First-principles data

α-cristobalite SiO2(101) with 4.9 single silanols per nm², band of the Si-O stretch of OH bonded to Si (mixed with the motion of the slab's own bonds; bend of OH bonded to Si; the higher in wavenumber of 2 such; 6 modes per cell) at the reacting site after the step Hf-O-H* + HfCl4 → Hf-O-HfCl3* + HCl (earlier: HfCl4 binds at O-H and loses Cl as HCl, then H2O replaces the grafted group's Cl with OH, releasing HCl (three times)), 1.6 nm² cell
functional: rev-vdW-DF2
remark: not checked against measurements; the product may have lower forms
IR intensity per cell with the field normal to the surface: 70 km/mol